DFT results

With r²SCAN, we obtain for ZnMg2O3 (#187) an energy of formation of -2.52 eV per atom.
With PBEsol, we obtain for GaIn2P2As (#119) an elastic constant C33 of 99.40 GPa, an elastic constant C44 of 43.96 GPa, a Poisson's ratio (Hill average) of 0.283, a Vickers hardness (empirical estimate) of 5.170 GPa, a longitudinal speed of sound in a polycrystal of 4.779 km/s and a transverse speed of sound in a polycrystal of 2.631 km/s.